Simulation summary

According to GGA-PBEsol, Fe3Pt (space group R-3m) has a length of lattice vector a of 8.236 Å, a c lattice constant of 2.578 Å, a density of 11.93 g/cm^3, a mean nearest-neighbor separation of 2.528 Å and a min. internuclear distance of 2.528 Å.
According to r²SCAN, Rh2B (space group Pnnm) has a length of lattice vector a of 4.554 Å, a cell parameter along the b axis of 4.950 Å, a c lattice constant of 3.174 Å, a density of 10.05 g/cm^3, a mean nearest-neighbor separation of 2.099 Å and a min. internuclear distance of 2.099 Å.